Simulation summary

r2SCAN+U predicts that Y2NiSiO6 in Cmc21 has a density ρ of 4.42 g cm⁻³ and an E_compound − E_competing phases of 149 meV per atom.
DFT-r2SCAN gives PbCl2 in Fm-3m a bulk modulus of 42 GPa. As measured, PbCl2 (Pnma) has a bulk modulus of 34 GPa.
DFT-HSE06 predicts that CsHgSI in P21/m has a calculated energy band gap of 1.9 eV.
r2SCAN+rVV10 gives GaNbWS5 in P3 a density ρ of 5.38 g cm⁻³, an E_compound − E_competing phases of 48 meV per atom and an atomization energy per atom of 5.17 eV per atom.